Within DFT (PBEsol), the neutral V<sub>Se</sub> defect (site 3 of 3) in a sheet of Hf<sub>2</sub>Pt<sub>2</sub>S<sub>3</sub>Se<sub>5</sub> (36-atom cell, chemical potentials of the pure elements) is found to have a defect formation enthalpy ΔH<sub>f</sub> of 1.48 eV.